Computed values

When the GaN(10-10)-supported Al_5 cluster (bare support) (lowest-energy structure found, unreacted with the surface) is calculated with rev-vdW-DF2 (remark: the same calculation in r2SCAN+rVV10 missed its lab check; the intact adatom is only metastable), the energy gain per atom on clustering of isolated adatoms (positive if clustering is favorable) is 0.62 eV. We ran PBEsol on HSE06 geometries on the Al-Li pair (Al_Si–Li_i) in quartz (SiO2) (P3221) (charge +1, spin 1/2, about C1 symmetry, nucleus: Si with 4 O at 1.60 to 1.64 Å, 3.85 Å from the atom with the most spin) (remark: HSE06, which gave the structure, may spread the hole too far; the isotropic part lacks core polarization) and found that its ²⁹Si Fermi contact term is 5.59 MHz and its axial component b of the ²⁹Si hyperfine tensor (A∥ = a + 2b) is -0.40 MHz. When the reaction Al(iPr-amd)I* → AlI* + iPr-amd* on Al/Cu-terminated θ-CuAl2(101) (iPr-amd: N,N'-diisopropylacetamidinate) is calculated with RPBE//rev-vdW-DF2, the activation energy from the adsorbed reactant is 1.31 eV. We ran r2SCAN+rVV10 on the band of the bend of OH bonded to two Al (the higher in wavenumber of 2 such; 5 modes per cell) at the reacting site before the step O-H* + Ru(EtCp)2 → O-Ru(EtCp)* + EtCpH on hydroxylated α-Al2O3(0001) with a bridging OH density of 15.3 nm⁻² (simulation cell of 1.4 nm²) (remark: such values missed their lab check in r2SCAN+rVV10) and found that its lowest harmonic normal-mode frequency within the band is 901 1/cm and its ν̃_harm of the band's highest-wavenumber component is 963 1/cm. We ran HSE06 ΔSCF on r2SCAN+rVV10 geometries on a Cl atom (bonded to Ga; accepting an H bond from O; one of 2 alike) of intact adsorbed GaCl3 on am-HfO2 with a surface OH concentration of 6.7 per nm² (θ = 0.84 nm⁻²) (remark: its lab check passed, but had no case like this; one small patch, and a learned potential made the glass; a bond of the surface opens) and found that its Cl 2p3/2 core-level binding energy (CLBE, from the surface's pre-adsorption vacuum level, aligned to one measured peak) is 204.08 eV. We ran r2SCAN+rVV10//rev-vdW-DF2 on the reaction Rh(CH2CHCHCH2)(Cp)* → Rh(CH2CHCHCH)(Cp)* + H* on Rh(111) precovered with 1.9 (Cp) per nm² (1.57 nm² cell) (remark: the same calculation in rev-vdW-DF2 missed its lab check on clean surfaces' barriers; the slab's lower magnetic state isn't used) and found that its E_TS − E(gas-phase reactant) is -1.52 eV. We ran PBEsol on La-doped polar orthorhombic ZrO2 (Pca2₁) with La on 6.25% of cation sites and charge-compensating vacancies on 1.56% of O sites ((001) thin film, +2% epitaxial strain, one Zr30La2O63 SQS supercell, lowest unconstrained path found for ferroelectric switching of 32 f.u.) (remark: not checked against measurements) and found that its polarization reversal barrier is 31.0 meV per formula unit. When iPrOH adsorbed on bare In0.5Ga0.5As(110) (intact molecule, surface coverage 0.69 nm^-2) is calculated with r2SCAN+rVV10 (remark: the alloy is an ordered stand-in), the surface deformation energy is 0.14 eV, the adsorbate strain energy (distortion/interaction analysis) is 0.06 eV, the interaction energy between the deformed adsorbate and the deformed surface is -1.34 eV and the nonlocal dispersion contribution to the adsorption energy is -0.26 eV. When hcp Ru (21-31) twin boundary, Mn segregant (solute concentration at the boundary of 1 atom/0.93 nm²) is calculated with RPBE (remark: only its sign in r2SCAN was checked against measurements), the Rice-Wang strengthening energy per solute atom (positive = strengthening, negative = embrittling), solute left at its as-cleaved site is -0.47 eV. When the reaction Ni(tmeda)Cl2(g) + SiH(CH3)3(g) → Ni(s) + SiCl2(g) + 7/2 C2H2(g) + 2 HCN(g) + 17/2 H2(g) (tmeda: tetramethylethylenediamine) is calculated with RPBE//rev-vdW-DF2 (remark: this method missed its lab check, putting depositions too far uphill), the reaction energy from total electronic energies is 14.38 eV, the Gibbs free energy of reaction at 200 °C and 1 bar partial pressure of each gas is 3.28 eV, the Gibbs free energy of reaction at 300 °C and 1 bar partial pressure of each gas is 1.42 eV and the Gibbs free energy of reaction at 400 °C and 1 bar partial pressure of each gas is -0.45 eV. When the band of the antisymmetric N-H stretch of hydrogen-bonded NH2 bonded to Si (2 modes per cell) at the reacting site before the step N-H* + SiMe3(NMe2) → N-SiMe3* + HNMe2 on β-Si3N4(10-10) with 4.5 NH2 and 4.5 NH per nm² (1.3 nm² cell) is calculated with HSE06-D3(BJ) (remark: not checked against measurements), the I_IR per cell (E ⊥ surface) is 0.3 km/mol. We ran PBEsol on In2O3 (Ia-3) (bixbyite-type, (011)[100] shear, remaining stresses relaxed) (remark: the same calculation in r2SCAN missed its lab check; earlier instabilities weren't tested) and found that its ideal shear strength (first maximum of the true stress) is 12.1 GPa. When near-interface Ta_Hf in an a-HfO2/a-SiO2 stack (0.1 Å into the amorphous HfO2 from interface 2, at a site bonded to 7 O, Fermi level at the VBM of amorphous HfO2, against bcc Ta and hcp Hf) is calculated with HISS (remark: one site in one model; includes a wider rearrangement of the stack; not converged with the cell's size; a hybrid's energy for a metal is a doubtful reference; not checked against measurements), the E^f (q = -2) is 13.36 eV, the E^f (q = -3) is 18.58 eV and the E^f (q = -4) is 25.05 eV. We ran HSE06+D3(BJ)//r2SCAN+rVV10 on a single Ga adatom on bare anatase TiO2(101) (remark: the same calculation in r2SCAN+rVV10 missed its lab check on metal adatoms; the program warned about an electronic state) and found that its adatom binding energy relative to the free atom (negative = bound) is -2.313 eV. When wurtzite-structure ZnO with 2.08% cation-site occupancy by germanium and 2.08% charge-compensating metal-site vacancies (σ = 0, single SQS configuration, Zn46GeO48) is calculated with r2SCAN+rVV10, the average Bader charge per Zn atom is 1.29 e, the average Bader charge per Ge atom is 2.43 e and the average Bader charge per O atom is -1.29 e. We ran r2SCAN on an O atom (bonded to 1 In, 2 Ga and 1 Zn at 1.84 to 2.33 Å) in a-InGaZnO (In:Ga:Zn = 1:2:1) (non-defective cell, melt-quench realization 8) (remark: such values missed their lab check; a learned potential made the glass) and found that its ¹⁷O quadrupole coupling constant (C_Q) is -3.51 MHz and its electric-field-gradient (EFG) asymmetry η is 0.85. We ran DD-r2SCAN on the N-Zn pair (NO–ZnGa) in monoclinic Ga2O3 (lowest-energy configuration for each charge state) (remark: the pair may not be bound; not checked against measurements) and found that its lowest principal value of the force dipole tensor at defect charge q = -2, Fermi level at the top of the valence band (positive when it dilates the crystal) is 8.1 eV, its intermediate principal value of the elastic dipole tensor (positive = expansive) for charge state -2, Fermi level at the VBM is 11.1 eV and its P_1 in the -2 charge state for E_F = E_v (elastic dipole principal values ordered P_1 ≥ P_2 ≥ P_3, positive for dilatation of the crystal) is 12.7 eV. When the decomposition of surface-bound HCOOH to surface-bound COOH and H on Ir(211) with 1.8 coadsorbed CH2CHCH2 per nm² (A = 1.09 nm²) is calculated with optB88-vdW//rev-vdW-DF2 (remark: the same calculation in rev-vdW-DF2 missed its lab check on clean surfaces' barriers), the activation energy from the adsorbed reactant is 0.21 eV and the E_TS − E(separately adsorbed products) is 1.10 eV. When an O atom (neighbours Ga at 1.91 Å (which has 4 O), Ga at 1.92 Å (4 O), Ga at 1.98 Å (4 O); 2.19 Å from the defect) at an O vacancy (charge +2; the missing O was bonded to 3 Ga; nearest metals Ga at 1.8 Å, Ga at 1.8 Å, Ga at 2.3 Å, Zn at 3.3 Å and Zn at 3.4 Å) in amorphous gallium zinc oxide with an atomic Ga:Zn ratio of 1:1 (broadening of 1 eV, energy axis shifted so the ZnO peak matches experiment) is calculated with r2SCAN with a full core hole (remark: not checked against measurements; a learned potential made the glass; includes a lasting rearrangement of the glass), the cross section at the 1st of 2 maxima in the O K-edge NEXAFS spectrum is 1.35 Mb and the cross section at the 2nd of 2 maxima in the O K-edge NEXAFS is 1.09 Mb. We ran HSE06 on r2SCAN geometries on a Zn atom (bonded to 4 O; 2.44 Å from the defect) at interstitial H (charge +1; as a hydroxyl; nearest metals Zn at 2.4 Å, Zn at 2.4 Å, In at 2.6 Å, Ga at 2.7 Å and In at 2.9 Å) in a-InGaZnO (In:Ga:Zn = 5:1:6) (remark: such values missed their lab check; a learned potential made the glass) and found that its ⁶⁷Zn NQCC (C_Q) is 19.6 MHz. We ran HSE06 on C at the B position (CB) in h-BN (P63/mmc) (net magnetization 1 μB (q = 0), 0 μB (q = -1)) and found that its acceptor level (0/−) above E_v is 5.38 eV and its acceptor level (0/−) below E_c is 0.16 eV. When the S-Se pair (SSi–SeSi) in diamond cubic Si (charge +2, C3v symmetry, atom: the defect's S, with 3 Si as neighbours) is calculated with HSE06 at r2SCAN's lattice, the highest local vibrational mode (LVM) frequency with only this atom allowed to move (64-site supercell, single-k-point sampling) is 319 1/cm. When a surface O atom (bonded to 2 Zr, and to O of the adsorbate; 0.1 Å above the adsorbate-free surface's top heavy atom) beside intact adsorbed O3 on pristine (-111) facet of m-ZrO2 (θ = 0.75 nm⁻²) is calculated with HSE06 ΔSCF on r2SCAN+rVV10 geometries (remark: its lab check passed, but had no case like this; less sure, as electrons probably drifted into a level that the hole pulls down), the O 1s core-level binding energy (CLBE, from the surface's pre-adsorption vacuum level, aligned to one measured peak) is 537.44 eV and the binding energy offset of the oxygen 1s photoemission peak from the substrate's own peak is 2.26 eV. When gaseous BCl3(PMe3) (name: trichloro(trimethylphosphine)boron) is calculated with CCSD(T)//ωB97X-D3(BJ) (remark: not checked against measurements; the ion is at best metastable; a dipole-bound anion wouldn't show in this basis), the adiabatic electron affinity (AEA) with the anion as a loose complex of fragments is -0.50 eV.